Computed values

Within r²SCAN, O9P3Rh (P-1, No. 2) is found to have an elastic stiffness constant C11 of 83.1 GPa, an elastic stiffness constant C12 of 9.8 GPa, an elastic stiffness constant C13 of 21.0 GPa, an elastic stiffness constant C22 of 48.4 GPa, an elastic stiffness constant C23 of 3.6 GPa and an elastic stiffness constant C33 of 72.9 GPa. GaInScZr (P4mm, No. 99) was studied in r²SCAN, where its elastic stiffness constant C11 equals 118 GPa, its elastic stiffness constant C12 equals 77.7 GPa, its elastic stiffness constant C13 equals 70.8 GPa, its elastic stiffness constant C33 equals 136 GPa, its elastic stiffness constant C44 equals 70.3 GPa and its elastic stiffness constant C66 equals 37.0 GPa. Within r²SCAN, Au3Mg5 (I4/mcm, No. 140) is found to have an elastic stiffness constant C11 of 135 GPa, an elastic stiffness constant C12 of 60.2 GPa, an elastic stiffness constant C13 of 34.1 GPa, an elastic stiffness constant C33 of 158 GPa, an elastic stiffness constant C44 of 18.4 GPa and an elastic stiffness constant C66 of 43.4 GPa. Within r²SCAN, IrMgRuSb (F-43m, No. 216) is found to have an elastic stiffness constant C11 of 301 GPa, an elastic stiffness constant C12 of 130 GPa and an elastic stiffness constant C44 of 97.7 GPa. Within r²SCAN+rVV10, NbS6Ta2 (C2/m, No. 12) is found to have an elastic stiffness constant C44 of 40.7 GPa, an elastic stiffness constant C55 of 47.1 GPa, an elastic stiffness constant C66 of 30.8 GPa, an elastic stiffness constant C15 of 21.1 GPa, an elastic stiffness constant C25 of 10.6 GPa and an elastic stiffness constant C35 of 37.5 GPa. Within r²SCAN+U, beta-FeNaO2 is found to have an elastic stiffness constant C11 of 111 GPa, an elastic stiffness constant C12 of 73.4 GPa, an elastic stiffness constant C13 of 46.5 GPa, an elastic stiffness constant C22 of 117 GPa, an elastic stiffness constant C23 of 62.4 GPa and an elastic stiffness constant C33 of 105 GPa. Within r²SCAN, Mg2NiPtZn2Zr2 (P-4m2, No. 115) is found to have an elastic stiffness constant C11 of 192 GPa, an elastic stiffness constant C12 of 61.1 GPa, an elastic stiffness constant C13 of 98.8 GPa, an elastic stiffness constant C33 of 160 GPa, an elastic stiffness constant C44 of 66.9 GPa and an elastic stiffness constant C66 of 30.7 GPa. Within r²SCAN+rVV10, C8H6N6NiZn (C2/c, No. 15) is found to have an elastic stiffness constant C11 of 56.3 GPa, an elastic stiffness constant C12 of 15.3 GPa, an elastic stiffness constant C13 of 35.4 GPa, an elastic stiffness constant C22 of 16.5 GPa, an elastic stiffness constant C23 of 13.0 GPa and an elastic stiffness constant C33 of 36.1 GPa. Within r²SCAN, As3La2PRh4 (P-4m2, No. 115) is found to have an elastic stiffness constant C11 of 209 GPa, an elastic stiffness constant C12 of 72.4 GPa, an elastic stiffness constant C13 of 113 GPa, an elastic stiffness constant C33 of 234 GPa, an elastic stiffness constant C44 of 71.2 GPa and an elastic stiffness constant C66 of 32.3 GPa. Al2C2La (P-3m1, No. 164) was studied in r²SCAN, where its elastic stiffness constant C11 equals 280 GPa, its elastic stiffness constant C12 equals 55.3 GPa, its elastic stiffness constant C13 equals 80.3 GPa, its elastic stiffness constant C33 equals 285 GPa, its elastic stiffness constant C44 equals 133 GPa and its elastic stiffness constant C14 equals -5.5 GPa. As2Sb3SeY6 (C2/m, No. 12) was studied in r²SCAN+rVV10, where its elastic stiffness constant C44 equals 75.1 GPa, its elastic stiffness constant C55 equals 41.0 GPa, its elastic stiffness constant C66 equals 39.0 GPa, its elastic stiffness constant C15 equals 16.1 GPa, its elastic stiffness constant C25 equals -9.8 GPa and its elastic stiffness constant C35 equals -8.3 GPa. Within r²SCAN, AgBa3Zn3 (C2/m, No. 12) is found to have an elastic stiffness constant C11 of 31.2 GPa, an elastic stiffness constant C12 of 20.4 GPa, an elastic stiffness constant C13 of 14.3 GPa, an elastic stiffness constant C22 of 27.4 GPa, an elastic stiffness constant C23 of 26.5 GPa and an elastic stiffness constant C33 of 33.3 GPa. AgRh2Te4 (Fd-3m, No. 227) was studied in r²SCAN+rVV10, where its elastic stiffness constant C11 equals 105 GPa, its elastic stiffness constant C12 equals 68.0 GPa and its elastic stiffness constant C44 equals 17.5 GPa. Br3Cs2K5O2 (I4/mmm, No. 139) was studied in r²SCAN+rVV10, where its elastic stiffness constant C11 equals 43.4 GPa, its elastic stiffness constant C12 equals 10.6 GPa, its elastic stiffness constant C13 equals 6.4 GPa, its elastic stiffness constant C33 equals 35.1 GPa, its elastic stiffness constant C44 equals -0.3 GPa and its elastic stiffness constant C66 equals 13.3 GPa. La2YScS4 (P2/m) was studied in r²SCAN, where its elastic stiffness constant C11 equals 150 GPa, its elastic stiffness constant C12 equals 42.8 GPa, its elastic stiffness constant C13 equals 78.0 GPa, its elastic stiffness constant C22 equals 149 GPa, its elastic stiffness constant C23 equals 77.7 GPa and its elastic stiffness constant C33 equals 126 GPa. CuO3Se (C2/m, No. 12) was studied in r²SCAN+rVV10, where its elastic stiffness constant C44 equals 22.0 GPa, its elastic stiffness constant C55 equals 21.3 GPa, its elastic stiffness constant C66 equals 25.4 GPa, its elastic stiffness constant C15 equals -5.3 GPa, its elastic stiffness constant C25 equals 8.2 GPa and its elastic stiffness constant C35 equals -3.3 GPa. Within r²SCAN, Al2S4Sr (Cccm, No. 66) is found to have an elastic stiffness constant C11 of 127 GPa, an elastic stiffness constant C12 of 20.6 GPa, an elastic stiffness constant C13 of 20.7 GPa, an elastic stiffness constant C22 of 61.2 GPa, an elastic stiffness constant C23 of 21.6 GPa and an elastic stiffness constant C33 of 64.2 GPa. PtRhRuTa (Pmmm, No. 47) was studied in r²SCAN, where its elastic stiffness constant C11 equals 454 GPa, its elastic stiffness constant C12 equals 234 GPa, its elastic stiffness constant C13 equals 206 GPa, its elastic stiffness constant C22 equals 470 GPa, its elastic stiffness constant C23 equals 194 GPa and its elastic stiffness constant C33 equals 490 GPa. S2Sc5Se5 (C2/m, No. 12) was studied in r²SCAN, where its elastic stiffness constant C44 equals 24.0 GPa, its elastic stiffness constant C55 equals 39.2 GPa, its elastic stiffness constant C66 equals 59.5 GPa, its elastic stiffness constant C15 equals -6.4 GPa, its elastic stiffness constant C25 equals 0.2 GPa and its elastic stiffness constant C35 equals -3.0 GPa. AgAlAuMg (F-43m, No. 216) was studied in r²SCAN, where its elastic stiffness constant C11 equals 123 GPa, its elastic stiffness constant C12 equals 96.2 GPa and its elastic stiffness constant C44 equals 63.1 GPa. Nb5Pd2Ta2 (P-1, No. 2) was studied in r²SCAN, where its elastic stiffness constant C45 equals 6.3 GPa, its elastic stiffness constant C46 equals 10.2 GPa and its elastic stiffness constant C56 equals -4.8 GPa. Ti2NbN3 (Immm) was studied in r²SCAN, where its elastic stiffness constant C44 equals 146 GPa, its elastic stiffness constant C55 equals 254 GPa and its elastic stiffness constant C66 equals 151 GPa. Al3C5Hf3 (P6_3/mmc, No. 194) was studied in r²SCAN, where its elastic stiffness constant C11 equals 457 GPa, its elastic stiffness constant C12 equals 121 GPa, its elastic stiffness constant C13 equals 94.0 GPa, its elastic stiffness constant C33 equals 393 GPa and its elastic stiffness constant C44 equals 186 GPa. Within r²SCAN+U, Ba5Cr3O13 (P2_1, No. 4) is found to have an elastic stiffness constant C46 of 0.2 GPa.